DFT results

ωB97M-V//ωB97X-D3(BJ) predicts that the product complex of the gas-phase reaction Si(CH3)2(N(CH3)2)2 + cyclo[NHSiH2NHSiH2] → Si(CH3)2(N(CH3)2)(cyclo[NSiH2NHSiH2]) + HN(CH3)2 (singlet; second reactant: a molecular model of a silazane ring of two Si; surface modeled: silicon nitride) (remark: not checked against measurements; a structure keeps a stray imaginary mode) has a H(298 K) − ΣH(free reactants, 298 K) of -67.2 kJ/mol.